Computed values

| Crystal | Space group | Theory | Average vibrational frequency of the cesium atoms [cm^-1] | Average vibrational frequency of the lanthanum atoms [cm^-1] | Average vibrational frequency of the iodine atoms [cm^-1] |
|---|---|---|---|---|---|
| tetragonal cesium lanthanum iodide Cs3LaI6 | P42/m | r2SCAN+rVV10 | 47 | 106 | 61 |